DFT results

crystal & space group & theory & 5 nm particle formation energy from slabs optimized with a machine learning potential rather than DFT [eV atom⁻¹] \\
\hline
monoclinic Y$_5$Re$_2$O$_{12}$ & C2/m & r²SCAN, with faces that a learned potential relaxed and DFT didn't & -3.031 \\
Hf2CoCuGe2 & Pmc21 & r²SCAN, with faces that a learned potential relaxed and DFT didn't & -0.313 \\
TaFe2B2 & I4/mmm & r²SCAN+rVV10, with faces that a learned potential relaxed and DFT didn't & -0.213 \\
tetragonal Hf$_3$Si$_2$ & P4/mbm & r²SCAN, with faces that a learned potential relaxed and DFT didn't & -0.512 \\